compound  case  functional  remark  log10 of the first-order rate constant for reaction of the adsorbed species, in s⁻¹, at 250 °C
clean Cu(111) surface  reaction HfCp(NMe2)3 → C11H22HfN3* + H* (by C-H scission; HfCp(NMe2)3 = (cyclopentadienyl)tris(dimethylamido)hafnium) at a full inhibitor layer of octylphosphonic acid (bound by OctPO3H2 → PC8H18O3* + ½ H2; 5.4 per nm²), less one molecule per cell,, 1.48 nm² periodic slab, gas held at 10 Pa  transition-state theory on rev-vdW-DF2//r²SCAN+rVV10  not checked against measurements; a surface atom is drawn up, over an unknown barrier; from a constrained structure, not a true saddle; its electronic state is in doubt; the reference layer relaxed to a lower form; with estimated vibrations  -31.7
bare amorphous HfO2  reaction Mo(CO)6 → MoC6O6* (in which its C bonds to the surface's O), 1.19 nm² cell, gas at 10 Pa  transition-state theory on optB88-vdW//r²SCAN+rVV10  r2SCAN+rVV10 missed its lab check on sticking probabilities; one patch of a glass that a learned potential made  8.0
SiOCH, modeled as methylated amorphous SiO2 with 2.8 Si-CH3 and 1.4 OH per nm²  reaction O-[C3H9Si]* + AlH3(NMe3) → O-AlH2(NMe3)* + [C3H9Si]H (AlH3(NMe3) = trihydrido(trimethylamine)aluminium) at a full inhibitor layer of (dimethylamino)trimethylsilane (bound by SiMe3(NMe2) + H* → SiC3H9* + C2H7N; 0.7 per nm²), 1.45 nm² periodic slab, gas held at 10 Pa  transition-state theory on rev-vdW-DF2//r²SCAN+rVV10  not checked against measurements; an unconfirmed saddle; one patch of a glass that a learned potential made; the slab may have a lower form; with estimated vibrations  1.7
bare W(110)  reaction [C4H9S]* + Hf(MeCp)2Me2 → Me* + [C4H9S]Hf(MeCp)2Me (Hf(MeCp)2Me2 = dimethylbis(methylcyclopentadienyl)hafnium) at a full inhibitor layer of butanethiol (bound by BuSH → C4H9S* + ½ H2; 6.1 per nm²), less one molecule per cell,, 1.48 nm² cell, gas at 10 Pa  transition-state theory on rev-vdW-DF2//r²SCAN+rVV10  not checked against measurements; from a constrained structure, not a true saddle; the reference layer relaxed to a lower form; with estimated vibrations  -42.8